LuZr2N3 (C2/m, no. 12) | r2SCAN | total magnetic moment per atom: 0.00 μ_B/atom
Eu2InGe (Pbcm) | r2SCAN+rVV10 | shear modulus μ: 28 GPa | Young modulus: 71 GPa
ArRh34S30 (Pm-3m), no spin | r2SCAN | ρ_calc: 7.45 g/cm3 | crystal binding energy relative to isolated atoms: 4.68 eV per atom | DOS(E_F): 0.351 per eV per atom
Ti7Te (Fm-3m) | r2SCAN | ρ_calc: 5.51 g/cm3 | formation energy with respect to competing phases: 95 meV/atom | crystal binding energy relative to isolated atoms: 4.51 eV per atom | DOS(E_F): 1.19 per eV per atom